First-principles data

Compound	Space group	Case	Method	Remark	Result	expt.
hexagonal Ti₂AlO	P6₃/mmc	-	SCAN+rVV10	-	DOS within ~0.4 eV of E_F 0.579 states/eV per atom	-
orthorhombic MgCd₂Te₃	Cmc2₁	-	DFT (r2SCAN)	-	mean atomic volume 34.8 Å3/atom	-
triclinic Sb₂SnSe₅	P1	neutral antisite selenium on the antimony sublattice (site 1 of 2), 32-atom cell, chemical potentials of the pure elements	rev-vdW-DF2	doubtful: it includes the strain energy of another functional's geometry	energy of formation 1.11 eV	-
monoclinic ZrNbSe₄	P2/m	two-dimensional crystal, 2-layer	HSE06+D3(BJ)	-	DOS within ~0.2 eV of E_F 0.354 states/eV per atom	-
monoclinic PbCdBr₂I₂	C2/m	two-dimensional crystal, 4-layer	r2SCAN+D3(BJ)	-	cleaving energy 0.19 J/m^2	-
rhombohedral antimony telluride	R3̄m	scandium replacing antimony, site fraction 1/14	optB86b-vdW	-	calculated largest spacing between adjacent energy levels near the Fermi level 0.497 eV; calculated highest occupied to lowest unoccupied eigenvalue gap 0.497 eV	undoped Sb2Te3 (tetradymite, R-3m): band gap = 0.3 eV (298 K)
hcp Ag	P63/mmc	Nb substituting for Ag, 4.17% Nb	DFT (r2SCAN)	-	DOS within ~0.4 eV of E_F 0.357 states/eV per atom	-
orthorhombic TaVWMo	Cmmm	-	DFT (r2SCAN)	-	mean atomic volume 15.7 Å3/atom	-
(100)-oriented orthorhombic yttrium nickelate perovskite surface	-	8.2 Å thick film	r2SCAN+rVV10	-	γ_surf 1.76 J/m^2	-
(100)-oriented orthorhombic GaAlBAs₃ surface	Imm2	11.3 Å thick film	DFT (r2SCAN)	-	VBM depth below vacuum 4.88 eV	-
BaSrPdAg3Ga4	I212121	-	MS0	doubtful: it includes the strain energy of another functional's geometry	enthalpy of formation -0.45 eV per atom	-
monoclinic strontium metavanadate (SrV₂O₆)	C2/m	yttrium replacing strontium, site fraction 1/6	DFT (r2SCAN)	-	ΔE_sub -1.28 eV	-
rhombohedral Rb₂K₂HgP₂	R3̄m	antimony replacing phosphorus, site fraction 1/8	hybrid DFT (HSE06)	-	calculated largest spacing between adjacent energy levels near the Fermi level 1.459 eV; calculated highest occupied to lowest unoccupied eigenvalue gap 1.459 eV	-
(101̄0)-oriented hexagonal La₃Pt₂NiIn₃ surface	P6̄2m	19.7 Å thick film	hybrid DFT (HSE06)	-	calculated energy band gap 0.00 eV	-
(101̄1)-oriented rhombohedral ordered Ga₀.₄Al₀.₆ surface	R3̄m	5.0 Å thick film	PET-OMat-S (machine-learned potential)	-	γ_surf 0.61 J/m^2	-
Sc2ZrO	P63/mmc	(10-10) surface, 10.9 Å film	r2SCAN+D3(BJ)	-	DOS within ~0.2 eV of E_F 0.968 states/eV per atom	-